Computed values

| Compound | Space group | Functional | E_form [eV atom⁻¹] |
|---|---|---|---|
| rhombohedral Mg2Ni3Ge | R-3m, No. 166 | r2SCAN meta-GGA | -0.35 |
| monoclinic SrIrSb | C2/m, No. 12 | r²SCAN+rVV10 | -0.69 |
| orthorhombic NbCo2B4 | Immm, No. 71 | r2SCAN meta-GGA | -0.48 |
| monoclinic La3NiPt8 | Cm, No. 8 | r2SCAN meta-GGA | -0.92 |